Calculated properties

We ran CHGNet 0.3.0+D3(BJ) (machine-learned potential) on Cd4Te3S in P-43m and found that its incompressibility is 52 GPa.

We ran GFN1-xTB (tight binding) on tetragonal ordered Al0.5Ga0.5P in P-4m2 and found that its incompressibility is 69 GPa.

When FeNiSi2 in P21 is calculated with PET-OMat-S (machine-learned potential), the incompressibility is 206 GPa.

When monoclinic Cd3ZnMg6O10 in Pm is calculated with SevenNet-0 (machine-learned potential), the incompressibility is 149 GPa.

When Sn2GeSiO8 in P2/m is calculated with rigid-ion Morse (force field), the incompressibility is 253 GPa.

When trigonal AlCuTe2 in P3m1 is calculated with PBEsol, the incompressibility is 55 GPa.

We ran MACE-MPA-0 (machine-learned potential) on triclinic Ga6In2P6SbAs in P1 and found that its incompressibility is 70 GPa.

When monoclinic Ga2InAlSb4 in Pm is calculated with PBE, the incompressibility is 43 GPa.

We ran PBEsol on Cd2Zn2S3Te in P3m1 and found that its incompressibility is 58 GPa.

When Li9Bi2Sb in Immm is calculated with PBEsol, the incompressibility is 31 GPa.

We ran PET-OMat-S (machine-learned potential) on monoclinic NiTiHf2Si4 in Pm and found that its incompressibility is 113 GPa.

We ran PET-OMat-S (machine-learned potential) on monoclinic ordered Ge0.25Si0.75 in Cm and found that its incompressibility is 80 GPa.

When HfZr3Nb4N8 in P-6m2 is calculated with PET-MAD-S 1.6 (machine-learned potential), the incompressibility is 243 GPa.

We ran PBEsol on rock-salt TaC and found that its incompressibility is 346 GPa. Experiment gives it a bulk modulus of 330 GPa.

We ran PET-MAD-S 1.6 (machine-learned potential) on monoclinic WTaCN in Cm and found that its incompressibility is 284 GPa.

We ran MACE-MPA-0 (machine-learned potential) on cubic ordered Ta0.75Nb0.25 in Fm-3m and found that its incompressibility is 186 GPa.

When monoclinic Zn2MnCd3O6 in Cm is calculated with PET-OMat-S (machine-learned potential), the incompressibility is 104 GPa.

We ran PBE on monoclinic ZnNa2GeO4 in C2/m and found that its incompressibility is 110 GPa.

When monoclinic TiHfGeSi3 in C2 is calculated with PET-OMat-S (machine-learned potential), the incompressibility is 128 GPa.

We ran GFN1-xTB (tight binding) on monoclinic W2Nb2S5Se3 in Pm and found that its incompressibility is 56 GPa.

We ran Stillinger-Weber (force field) on trigonal Hg3ZnS2Te2 in P3m1 and found that its incompressibility is 55 GPa.

When rhombohedral AlZnScO4 in R3m is calculated with SevenNet-l3i5 (machine-learned potential), the incompressibility is 175 GPa.

When rhombohedral AlScY2N4 in R3m is calculated with PET-OMAD-S (machine-learned potential), the incompressibility is 186 GPa.

We ran SevenNet-l3i5 (machine-learned potential) on triclinic LiNa3B4O8 in P1 and found that its incompressibility is 42 GPa.